Computed values

At the harmonic transition-state theory on rev-vdW-DF2 level, the step from cyclo[C(CHCH3)CHCHCHCHCH]* and O* (initial state) to cyclo[C(CHCH2)CHCHCHCHCH]* and OH* (final state) on the Mo(111) facet (remark: this method missed its lab check on barriers) shows a log10 of the forward rate constant in s⁻¹ (200 °C, per site at unit coverages) of 6.5, a log10 of the forward rate constant in s⁻¹ (300 °C, per site at unit coverages) of 7.6, a log10 of the forward rate constant in s⁻¹ (400 °C, per site at unit coverages) of 8.4 and a log10 of the backward rate constant in s⁻¹ (300 °C, per site at unit coverages) of 8.8.
At the harmonic transition-state theory on RPBE//rev-vdW-DF2 level, the reaction CH3C(O)NCH2* → CH3C(O)NCH* + H* on Ru(10-15) shows a log10 of the forward rate constant in s⁻¹ (200 °C) of 6.1, a log10 of the forward rate constant in s⁻¹ (300 °C) of 7.2, a log10 of the forward rate constant in s⁻¹ (400 °C) of 8.0, a log10 of the backward rate constant in s⁻¹ (300 °C, per site at unit coverages) of 8.1 and a log10 of the reaction probability per collision from the gas (300 °C) of 0.0.